First-principles data

C11H13N3O9Zn (space group P-1, no. 2) by r2SCAN+rVV10 → first-neighbor distance r(Zn–O) 1.97 Å
Pb3(IO3)2Cl4 (space group C2/c, no. 15) by r²SCAN → first-neighbor distance r(I–O) 1.82 Å, first-neighbor distance r(Pb–O) 2.50 Å, first-neighbor distance r(Pb–Cl) 2.90 Å
MnAl(HPO4)2(OH)·6H2O (space group P-1, no. 2) by r2SCAN+U+rVV10 → first-neighbor distance r(H–O) 0.97 Å, first-neighbor distance r(P–O) 1.52 Å, first-neighbor distance r(Al–O) 1.85 Å, first-neighbor distance r(Mn–O) 2.12 Å
Rb3BP2 (space group C2/c, no. 15) by r2SCAN+rVV10 → first-neighbor distance r(B–P) 1.77 Å, first-neighbor distance r(Rb–B) 3.18 Å
NaCu2PdCl6 (space group R-3, no. 148) by r²SCAN → first-neighbor distance r(Cu–Cl) 2.20 Å, first-neighbor distance r(Pd–Cl) 2.48 Å, first-neighbor distance r(Na–Cl) 2.79 Å
CoPd9Cu2 (space group P4/mmm, no. 123) by r²SCAN → first-neighbor distance r(Pd–Cu) 2.71 Å, first-neighbor distance r(Co–Pd) 2.72 Å, first-neighbor distance r(Pd–Pd) 2.72 Å
ScMgNiGa (space group F-43m, no. 216) by r²SCAN → first-neighbor distance r(Mg–Ni) 2.76 Å, first-neighbor distance r(Sc–Ga) 2.76 Å, first-neighbor distance r(Sc–Ni) 2.76 Å
C12H30Cl2N2NiO6 (space group P-1, no. 2) by r2SCAN+rVV10 → first-neighbor distance r(H–O) 0.98 Å, first-neighbor distance r(H–C) 1.09 Å, first-neighbor distance r(N–C) 1.48 Å, first-neighbor distance r(H–Cl) 2.03 Å, first-neighbor distance r(Ni–O) 2.06 Å
BaMgAg2Au4 (space group R-3m, no. 166) by r²SCAN → first-neighbor distance r(Mg–Au) 2.68 Å, first-neighbor distance r(Ag–Au) 2.80 Å, first-neighbor distance r(Ba–Au) 3.36 Å
RbLiPuBr5 (space group C2/c, no. 15) by r2SCAN+U → first-neighbor distance r(Li–Br) 2.53 Å, first-neighbor distance r(Pu–Br) 2.88 Å, first-neighbor distance r(Rb–Br) 3.41 Å
C20H18F4N2NiO6 (space group P-1, no. 2) by r2SCAN+rVV10 → first-neighbor distance r(Ni–O) 2.06 Å
CaFe2Ga9 (space group P6/mmm) by r²SCAN → first-neighbor distance r(Fe–Ga) 2.30 Å, first-neighbor distance r(Ca–Ga) 3.35 Å
FePdPtAu (space group P4mm, no. 99) by r²SCAN → first-neighbor distance r(Fe–Pt) 2.59 Å, first-neighbor distance r(Fe–Pd) 2.62 Å, first-neighbor distance r(Pd–Au) 2.86 Å
Tl6SBr4 (space group P4/mnc, no. 128) by r2SCAN+rVV10 → first-neighbor distance r(Tl–S) 2.85 Å, first-neighbor distance r(Tl–Br) 3.27 Å
Cs2MnSe3 (space group Cmcm, no. 63) by r2SCAN+rVV10 → first-neighbor distance r(Mn–Se) 2.38 Å, first-neighbor distance r(Cs–Se) 3.60 Å
Rb2Li5B7O14 (space group Ama2, no. 40) by r²SCAN → first-neighbor distance r(B–O) 1.31 Å, first-neighbor distance r(Li–O) 1.87 Å, first-neighbor distance r(Rb–O) 2.93 Å